DFT results

vdW-DF-cx gives H3F2 (P1) (remark: doubtful: it relaxed to a cell whose proportions differ from the given one's by over 8%) a cell volume per atom of 11.5 Å^3/atom.
PET-OMAD-S (machine-learned potential) gives monoclinic K5AuBr4 (C2/m) a cell volume per atom of 35.4 Å^3/atom.